HSE predicts that a slab cut parallel to the (010) plane of MoTaSi (~12 Å slab cut parallel to {100} of the tetragonal parent structure, with V occupying the outermost Ta sites) has a DOS within ~0.2 eV of EF of 0.434 states/eV per atom, a spin polarization around the Fermi energy of 3.82 % and a largest single-site spin moment (m_max) of 1.922 μB.